DFT-r2SCAN gives CdHfO3 (Pnma) an electronic permittivity by r2SCAN of 4.70. DFT-r2SCAN predicts that Cd5Te4Se (P3m1) has an electronic permittivity by r2SCAN of 7.20. DFT-r2SCAN predicts that CClF₃ (chlorotrifluoromethane) (Cmc2₁, No. 36) has an electronic permittivity by r2SCAN of 2.02. DFT-r2SCAN gives SrTiN₂ (strontium titanium nitride) (P4/nmm, No. 129) an electronic permittivity by r2SCAN of 7.26. DFT-r2SCAN predicts that ZnBe₃Te₄ (zinc beryllium telluride) (R3m, No. 160) has an electronic permittivity by r2SCAN of 7.11. DFT-r2SCAN gives Cs24Pr8ScSb15O48 (P3m1) an electronic permittivity by r2SCAN of 3.49. DFT-r2SCAN predicts that ordered Mg₀.₈Hg₀.₂Se (P3m1, No. 156) has an electronic permittivity by r2SCAN of 5.20. DFT-r2SCAN gives BiTa₃O₉ (bismuth tantalum oxide) (P2₁/m, No. 11) an electronic permittivity by r2SCAN of 5.51.